DFT results

| Compound | Space group | System | Theory | Electronic DOS in a window of about ±0.4 eV centered on the Fermi energy [states/eV per atom] |
|---|---|---|---|---|
| Nb3Si5C8 | P3m1 | N(C) (site 4 of 8), x_N = 4.17% | MS0 | 0.357 |
| Hf2Ge | I4/mcm | - | DFT-r2SCAN | 0.368 |